Computed values

amorphous SiO2 surface model (OH coverage = 4.1 nm⁻²), band of the rock of CH3 bonded to C (mixed with the C-C stretch of CH2 bonded to C and Si; wag of CH2 bonded to C and Si; the higher in wavenumber of 2 such; one mode per cell) at the reacting site after the step O-H* + Si(nPr)Cl3 → O-Si(nPr)Cl2* + HCl, 1.5 nm² surface cell; rev-vdW-DF2 (remark: not checked against measurements; one small patch, and a learned potential made the glass; the product may have lower forms); IIR per cell (E ⊥ surface) 1.5 km/mol
bare Ru(0001), band of the C-H stretch of CH3 bonded to N (the 2nd highest in wavenumber of 5 such; 4 modes per cell) at the reacting site after the step Hf(NMe2)4 → Hf(NMe2)3* + NMe2*, 1.0 nm² cell; DFT (PBEsol) (remark: not checked against measurements; the product may have lower forms); IIR per cell (E ⊥ surface) 37 km/mol
otherwise H-covered Si(001)-2×1, band of the antisymmetric Si-H stretch of SiH2 bonded to Cl and Ge (one mode per cell) at the reacting site after the step SiH2Cl2(g) → SiH2Cl* + Cl* (at the two atoms of one dimer (bare Si and bare Ge)), 2.4 nm² cell; r2SCAN+rVV10 (remark: not checked against measurements; this method's intensities are noisy on Si and Ge, and weak ones by twofold or more; the product may have lower forms); IIR per cell (E ⊥ surface) 0.0 km/mol
β-Si3N4(0001) surface terminated with 6.0 NH2 and 6.0 NH per nm², band of the rock of CH3 bonded to Si (the highest in wavenumber of 3 such; 2 modes per cell) at the reacting site after the step N-H* + SiMe2(NMe2)2 → N-SiMe2(NMe2)* + HNMe2, 1.5 nm² surface cell; rev-vdW-DF2 (remark: not checked against measurements; the product may have lower forms); IIR per cell (E ⊥ surface) 6.3 km/mol
surface-hydroxylated α-Al2O3(0001) with bridge-bonded OH at an areal density of 15.3 nm⁻², band of the O-H stretch of weakly hydrogen-bonded OH bonded to two Al (the lower in wavenumber of 2 such; one mode per cell) at the reacting site after the step O-H* + SiMe2(NMe2)2 → O-SiMe2(NMe2)* + HNMe2, 1.4 nm² surface cell; DFT (PBEsol) (remark: not checked against measurements; the product may have lower forms); IIR per cell (E ⊥ surface) 29 km/mol
AlN(10-10) passivated with one NH2 group on every outermost Al and one H atom on every outermost N, band of the bend of NH bonded to Al and Hf (the higher in wavenumber of 2 such; one mode per cell) at the reacting site after the step N-H* + Hf(NEtMe)4 → N-Hf(NEtMe)3* + HNEtMe, 0.9 nm² surface cell; DFT (PBEsol) (remark: not checked against measurements; the product may have lower forms; rough, from few k-points); absolute IR intensity A per cell (E ∥ surface, both directions summed) 170 km/mol
Ge(100)-(2×1):H with one H bonded to each Ge of every dimer, band of the N-C stretch of CH3 bonded to N (mixed with the C-C stretch of CH3 bonded to C; skeletal bend at Hf bonded to Ge and three N; the lower in wavenumber of 2 such; 3 modes per cell) at the reacting site after the step Ge-H* + Hf(NEtMe)4 → Ge-Hf(NEtMe)3* + HNEtMe, 1.3 nm² surface cell; rev-vdW-DF2 (remark: not checked against measurements; the product may have lower forms); IIR per cell (E ⊥ surface) 15 km/mol